Simulation summary

4H-carborundum, niobium incorporated on the silicon sublattice (Nb_Si), neutral defect with 1 unpaired electron, at the Si k site of the 4H polytype; r2SCAN (remark: rough, as its electronic state depends on the k-points; the force constants are rough); bond-stretching force constant k between Nb and its nearest C neighbor: 14.2 eV/Å²; radial force constant k_r between Nb and each of the 2nd to 3rd closest neighbouring C atoms: 12.0 eV/Å²; bond-stretching force constant k between Nb and its 4th closest C atom: 10.1 eV/Å²